Computed values

amorphous InGaZnO4 (cooled at 3 K/ps), O atom (bonded to 1 In, 2 Ga and 1 Zn; 2.80 Å from the defect) at an O vacancy holding two H (charge +2; as one H on metal and a hydroxyl; the missing O was bonded to 1 In, 1 Ga and 1 Zn; nearest metals In at 2.0 Å, Ga at 2.0 Å, Zn at 2.5 Å, Zn at 2.9 Å and Ga at 2.9 Å)
functional: r2SCAN
remark: such values missed their lab check; a learned potential made the glass
quadrupole coupling C_Q of ¹⁷O: -4.66 MHz
field-gradient asymmetry η: 0.42